Calculated properties

YZrBi [P4/nmm] was studied in r2SCAN+rVV10, where its colour CIELAB (L*) equals 70, its colour CIELAB (a*) equals -2, its colour CIELAB (b*) equals -2 and its colour CIELAB (C*) equals 3.

Ni2Fe3V(PO4)6 [R3] was studied in r2SCAN+U, where its nearest neighbours (P–O) equals 1.50 Å, its nearest neighbours (V–O) equals 1.79 Å, its nearest neighbours (Fe–O) equals 1.91 Å and its nearest neighbours (Ni–O) equals 2.10 Å.

Within r2SCAN, calcium nickel ruthenium silicide (Ca2NiRuSi2) [P-4m2] is found to have a quadrupole coupling size (Ni) of 5.51 MHz, a highest NQR line (Ni) of 2.75 MHz, a field gradient Vzz (Ru) of -1.14 ×10²¹ V/m², a field gradient's asymmetry (Ru) of 0.00, a quadrupole coupling size (Ru) of 12.7 MHz and a highest NQR line (Ru) of 3.82 MHz.

strontium platinum silicide (SrPt3Si) [C2/m] was studied in r2SCAN, where its resistivity times mean free path along worst axis equals 24.7 ×10⁻¹⁶ Ω m².